1. La2AgPb [Fm-3m, cubic]: SG4 bulk modulus 56 GPa
2. CaTaNbCo3 [I4/mmm, tetragonal]: DFT (PBEsol) bulk modulus 129 GPa
3. K2SrZn2S4 [C2/m, monoclinic]: DFT (PBEsol) bulk modulus 25 GPa
4. BaRhPb3 [I4mm, tetragonal]: DFT (PBEsol) bulk modulus 59 GPa